First-principles data

- the aqueous cleavage of the Hf-N bond of Hf(OH)3-NH2 (a cluster model of the oxidised surface of a nitride of Hf) by HF, 3 further explicit waters, etchant at 1 mol/L, a path on which the metal first binds the new group: PBE0-D3(BJ)/SMD//B3LYP-D4 (remark: this method missed its lab check; includes the metal's uptake of water; the metal may hold too few waters) ΔG of the reactant complex vs. separated reactants (25 °C) -120.8 kJ mol⁻¹, relative Gibbs energy of TS1 (Hf-F formation, 25 °C, separated reactants taken as zero) -76.3 kJ mol⁻¹, ΔG(separated reactants → intermediate) at 25 °C, with the bond still intact and a new ligand other than water on the metal -156.6 kJ mol⁻¹, free energy of the second transition state (Hf–N bond breaking) relative to the isolated reactants at 25 °C -102.0 kJ mol⁻¹, product-complex free energy at 25 °C, referenced to the free reactants -148.7 kJ mol⁻¹